Calculated properties

ωB97X-D3(BJ) predicts that the product complex of the gas-phase silylation YCp3 + SiH4 → Y(SiH3)Cp2 + CpH (singlet spin state) has a scissile Y–C bond distance of 2.95 Å, an yttrium-carbon bond order from Mayer analysis for the bond that the reaction breaks of 0.49, a scissile H–Si bond distance of 3.19 Å, a hydrogen-silicon bond order from Mayer analysis for the bond that the reaction breaks of 0.00, a r_Y–Si (bond formed during the reaction) of 2.84 Å and an yttrium-silicon bond order from Mayer analysis for the bond that the reaction forms of 0.80.